DFT results

* rhombohedral In5Al2N5Sb2 (space group #160): rev-vdW-DF2 (remark: doubtful: it includes the strain energy of another functional's geometry) E_form -0.10 eV atom⁻¹
* monoclinic Na4RuPtSb4 (space group #12): r2SCAN E_form -0.34 eV atom⁻¹
* orthorhombic indium oxide (In2O3) (space group #62): PBEsol+D3 (remark: doubtful: it includes the strain energy of another functional's geometry) E_form -1.51 eV atom⁻¹; vs lab value: In2O3 (Ia-3): formation enthalpy -930.9 kJ/mol (298 K)
* tetragonal ordered Ba0.5Sr0.5PbO3 (space group #123): LDA E_form -1.98 eV atom⁻¹
* orthorhombic ordered Na0.75Li0.25Ge (space group #62): PBEsol E_form -0.19 eV atom⁻¹
* tetragonal SrPbNb2O6 (space group #123): r2SCAN E_form -2.68 eV atom⁻¹
* tetragonal ZnS3 (space group #115): PBE E_form 0.01 eV atom⁻¹
* tetragonal MgCuPCl (space group #119): WC (remark: doubtful: it includes the strain energy of another functional's geometry) E_form -0.48 eV atom⁻¹
* tetragonal CaFCl (space group #129): MS2 (remark: doubtful: it includes the strain energy of another functional's geometry) E_form -3.23 eV atom⁻¹
* tetragonal ordered Rb0.5Li0.5PbCl3 (space group #123): LDA E_form -1.38 eV atom⁻¹
* tetragonal Hf3SnS8 (space group #115): vdW-DF-cx (remark: doubtful: it includes the strain energy of another functional's geometry) E_form -1.25 eV atom⁻¹
* Ba2N (space group R-3m): PBE+D3(BJ) E_form -0.54 eV atom⁻¹
* monoclinic NiSnNb2O8 (space group #12): PBE E_form -2.01 eV atom⁻¹
* hexagonal Tm2Ni12As7 (space group #174): PBE E_form -0.52 eV atom⁻¹
* tetragonal GeCO4 (space group #125): LDA (remark: doubtful: it includes the strain energy of another functional's geometry) E_form -1.04 eV atom⁻¹
* GaInBN3 (space group Cmcm): rSCAN (remark: doubtful: it includes the strain energy of another functional's geometry) E_form -0.08 eV atom⁻¹
* MnSi (space group Pm-3m): r2SCAN (remark: doubtful: it includes the strain energy of another functional's geometry) E_form -0.12 eV atom⁻¹; vs lab value: MnSi (P213): formation enthalpy -58.8 kJ/mol (298 K)
* double perovskite cesium silver indium bromide (space group #225): r2SCAN (remark: doubtful: it includes the strain energy of another functional's geometry) E_form -1.49 eV atom⁻¹
* monoclinic ordered AlP0.625As0.375 (space group #6): PBE E_form -0.57 eV atom⁻¹
* Hf2SiGe (space group Pmmm): LAK E_form -0.34 eV atom⁻¹
* trigonal NbWS3Se (space group #156): TPSS (remark: doubtful: it includes the strain energy of another functional's geometry) E_form -0.82 eV atom⁻¹
* G-phase Ta6Ni16Ge7: PBE E_form -0.37 eV atom⁻¹
* hexagonal TiSiC2 (space group #186): r2SCAN E_form -0.21 eV atom⁻¹
* monoclinic ordered Pb3Cd0.5Zn0.5Se4 (space group #10): optB86b-vdW (remark: doubtful: it includes the strain energy of another functional's geometry) E_form -0.52 eV atom⁻¹